Computed values

hybrid DFT (HSE06) gives the aluminum-titanium pair (Al_Hf–Ti_Hf) in m-HfO2 (charge 0, spin 1/2, about C1 symmetry, nucleus: O with 1 Ti at 1.89 Å and 2 Hf at 2.12 to 2.21 Å, 2.65 Å from the atom with the most spin) (remark: a lower, rearranged state exists) a ¹⁷O A_iso of -9.69 MHz, a uniaxial hyperfine constant b of the oxygen-17 nucleus (A∥ = a + 2b) of -7.44 MHz, a ∫(ρ↑ − ρ↓) dV over the atom's Voronoi cell of 0.042 electrons, a local s-channel spin population (PAW-sphere projection) of 0.001 electrons and a PAW-sphere p spin population of the atom of 0.038 electrons.